DFT results

## YLa$_3$Ca$_3$S$_8$ (space group R-3m)
r2SCAN+rVV10 results
intensity reflection coefficient at 450 nm: 13 %
intensity reflection coefficient at 550 nm: 10 %
intensity reflection coefficient at 633 nm: 11 %
intensity reflection coefficient at 650 nm: 10 %

## Ca3RhAu2 (space group Pnma)
r²SCAN results
computed band gap: 0.00 eV

## CeN$_6$H$_{30}$B$_3$ (space group P2$_1$2$_1$2)
r2SCAN+rVV10 results
Ce 4f electron count per atom (filled states): 1.2
occupied Ce 4f band center relative to the valence band maximum: -0.23 eV
B 2p electron count per atom (filled states): 2.8
occupied B 2p band center relative to the valence band maximum: -4.05 eV

## NpLiRbBr$_5$ (space group C2/c)
r2SCAN+rVV10 shifted to the HSE06 gap results
RI at 589 nm (7° from the c axis): 1.71
index of refraction at 589 nm approximately perpendicular to the bc-plane: 1.73
index of refraction for b-polarized light (589 nm): 1.75

## NpAg$_2$Ba$_2$S$_5$ (space group C2/m)
r2SCAN+rVV10 shifted to the HSE06 gap results
refractive index in the long-wavelength limit: 2.45
high-frequency dielectric constant: 6.02
refractive index at 589 nm: 2.71
long-wavelength refractive-index anisotropy: 0.089
optical birefringence at 589 nm: 0.166
direct absorption onset at α = 1 μm⁻¹: 2.24 eV

## GaCuRhTa (space group F-43m)
r²SCAN results
N(E$_F$) with SOC: 0.05 per eV per atom

## MnTiS4 (space group P2/m)
r2SCAN+rVV10 results
unsigned quadrupole coupling constant (QCC) of Ti: 8.41 MHz
highest nuclear quadrupole resonance frequency of titanium: 1.78 MHz

## NiTa$_3$B$_7$ (space group Cmcm)
r²SCAN results
average Bader volume per Ta atom: 11.7 Å3
average Bader volume per Ni atom: 8.7 Å3
average Bader volume per B atom: 7.9 Å3

## C$_3$H$_{14}$N$_2$O$_{11}$S$_2$U (space group P-1)
r2SCAN+SOC results
energy separation of the spin-split valence bands: 0.00 meV
α (VB spin splitting): 0.00 eV Å
SOC-induced conduction-band spin splitting: 0.00 meV
conduction-band spin-splitting coefficient α: 0.00 eV Å

## AgInGeS3 (space group Cmcm)
HSE06 results
computed minimum direct energy gap: 1.76 eV
computed band-gap energy (incl. SOC): 1.64 eV

## C$_{12}$H$_{10}$Cl$_2$N$_2$O$_2$ (space group P-1)
r2SCAN+rVV10 results
volume per atom: 10.7 Å³/atom

## Zr$_6$C$_5$ (space group C2/c)
r²SCAN results
partial DOS of Zr 4d states at E$_F$ per eV and Zr atom: 0.36
partial DOS of C 2p states at E$_F$ per eV and C atom: 0.10

## Ga$_4$InNi (space group P2$_1$/m)
r²SCAN results
Re(ε) at 633 nm: -21
imaginary permittivity ε″ at 633 nm: 29

## MnTi$_8$Ge$_2$ (space group Immm)
r²SCAN results
average Bader volume per Ti atom: 13.0 Å3
average Bader volume per Mn atom: 21.5 Å3
average Bader volume per Ge atom: 24.9 Å3

## ordered BiSb$_{0.5}$As$_{1.5}$ (space group Pmmn)
r2SCAN+rVV10 results
interband contribution to ε$_2$ at 0.5 eV: 335
interband contribution to ε$_2$ at 0.75 eV: 317
interband contribution to ε$_2$ at 1 eV: 136
interband contribution to ε$_2$ at 1.25 eV: 77
interband contribution to ε$_2$ at 1.5 eV: 51
interband contribution to ε$_2$ at 2 eV: 20

## Sn$_3$Ga$_8$Ba$_3$ (space group C2/m)
r²SCAN results
volume per atom: 25.4 Å³/atom

## Ca$_4$HoO$_{10}$B$_3$ (space group Cm)
r²SCAN results
compression modulus: 111 GPa

## CuPdSrP$_2$ (space group I-4m2)
r²SCAN results
compression modulus: 103 GPa

## LaZnInTe3 (space group Cmcm)
r2SCAN+rVV10 results
formation enthalpy: -0.96 eV per atom

## ScCuAu2 (space group Pmmn)
r²SCAN results
density of electronic states at ε$_F$: 0.42 per eV per atom

## ordered Mn$_2$Ga$_{0.5}$Al$_{2.5}$ (space group C2/m)
r2SCAN+SOC results
magnetic polarization J (spin only): 0.88 T

## Au$_4$Pd$_5$W (space group P4/mmm)
r²SCAN results
electric field gradient V$_{zz}$ at W: 6.46 ×10²¹ V/m²
quadrupole asymmetry parameter for tungsten: 0.00

## Ho$_4$Sb$_3$ (space group I-43d)
r2SCAN+rVV10 results
N(E$_F$) with SOC: 0.92 per eV per atom

## K$_2$MoB$_2$O$_6$ (space group P-1)
r2SCAN+U results
formation enthalpy: -2.40 eV per atom